First-principles data

WC gives ordered Cs0.5Rb0.5CN (Pm) (superlattice with 1/1 periodicity) a computed band gap of 4.52 eV. r²SCAN+SOC gives Hf2Ti2In2AlGa (Pmm2) (2 + 2 superlattice) a computed band gap of 0.00 eV. HSE06 hybrid DFT predicts that Ag2PbS3 (Cmc2_1) (remark: doubtful: the gap is so narrow that the bands may be crossed or inverted) has a computed band gap of 0.13 eV. GGA-PBEsol predicts that Ta2NiRh (P2/m) (superlattice with 2/2 periodicity) has a computed band gap of 0.00 eV.